Simulation summary

r²SCAN with spin–orbit coupling predicts that monoclinic Ca6SeS5 [C2/m] has a bandgap (r2SCAN, SOC included) of 2.67 eV.
r²SCAN with spin–orbit coupling gives Fr2LaInBr6 [Fm-3m] a bandgap (r2SCAN, SOC included) of 2.75 eV.